DFT results

compound  symmetry  case  theory  remark  substitution energy [eV]
Fe2SnBiO6  R3  Ir substituting for Fe (3-fold site), 1 in 8  BEEF-vdW  not the ground state; doubtful: it includes the strain energy of another functional's geometry  1.82
Zn$_{2}$SiO$_{4}$  #122  $\mathrm{Re_{Si}}$, 1 in 4  HSE06  doubtful: it includes the strain energy of another functional's geometry  7.80
orthorhombic AgCNS  Pnnm  Se substituting for Ag, 1 in 8  AM05  doubtful: it includes the strain energy of another functional's geometry  1.76
Pd$_{2}$AuSi$_{4}$  #166  $\mathrm{Ge_{Si}}$ (7-fold site), 1 in 28  MACE-MPA-0 (machine-learned potential)  -  0.15
LiBC$_{4}$N$_{4}$  #215  $\mathrm{Al_{B}}$, 1 in 4  HSE06  doubtful: it includes the strain energy of another functional's geometry  0.08
BeZn$_{3}$Se$_{4}$  #215  $\mathrm{S_{Se}}$, 1 in 16  GGA-PBEsol  -  -0.33
BaAu3Si  P21/m  As substituting for Si, 1 in 6  HSE06  -  0.09
Mg2VO4  Fd-3m  Ga substituting for Mg, 1 in 8  r²SCAN  doubtful: it includes the strain energy of another functional's geometry  2.48
Hg$_{4}$SSe$_{3}$  #156  $\mathrm{Sb_{S}}$, 1 in 4  r²SCAN  -  1.19
Mg$_{5}$Zn$_{2}$In  #69  $\mathrm{Au_{In}}$, 1 in 4  GGA-PBEsol  -  -1.26
ZrNi$_{2}$Si$_{3}$  #12  $\mathrm{Zn_{Si}}$ (5-fold site), 1 in 24  r²SCAN  doubtful  2.11
TiTaC$_{2}$  #141  $\mathrm{N_{C}}$, 1 in 16  GGA-PBEsol  doubtful  -1.60
wurtzite ZnS  #186  $\mathrm{Zr_{Zn}}$, 1 in 18  SevenNet-l3i5 (machine-learned potential)  -  -0.35
MgFeRh4Al2  P4/mmm  Ga substituting for Al (site 1 of 2), 1 in 8  r²SCAN  -  0.72
Hf$_{3}$S$_{5}$Te  #156  $\mathrm{Se_{Te}}$, 1 in 4  r2SCAN+SOC  doubtful: it includes the strain energy of another functional's geometry  -0.98
Nb$_{6}$RuIn  #200  $\mathrm{Cu_{Ru}}$, 1 in 4  GGA-PBEsol  -  1.43
CsCl-type RuSi  Pm-3m  Ti substituting for Si, 1 in 16  GGA-PBEsol  -  -0.56
Ag$_{3}$PO$_{4}$  #161  $\mathrm{As_{P}}$, 1 in 8  r²SCAN  -  3.81
Cr$_{2}$Se$_{3}$  #163  $\mathrm{Co_{Cr}}$ (site 2 of 3), 1 in 16  GGA-PBEsol  -  0.53
TiSiC$_{2}$  #26  $\mathrm{Hf_{Ti}}$, 1 in 8  TM  -  0.00
SiO$_{2}$  #122  $\mathrm{Mg_{Si}}$, 1 in 16  rMS-RPBEl  doubtful: it includes the strain energy of another functional's geometry  6.49
Pt$_{3}$In$_{2}$  #194  $\mathrm{Re_{Pt}}$, 1 in 24  PET-MAD-S 1.6 (machine-learned potential)  -  2.70
PbSnSSe  #8  $\mathrm{Te_{Se}}$ (next to 2 Pb and 3 Sn), 1 in 6  r2SCAN+rVV10  -  0.57
ZrI$_{2}$  -  $\mathrm{S_{I}}$ (site 1 of 2) in a sheet, 1 in 24  HSE06  -  -0.84